| compound | case | method | remark | energy of the heaped or upright form less the flat-lying form [eV] |
|---|---|---|---|---|
| 4-atom aluminum cluster supported on bare β-Si3N4(0001) | unreacted with the surface | r2SCAN+rVV10 | this method missed its lab check; the surface is metastable, as it has a lower form | 0.56 |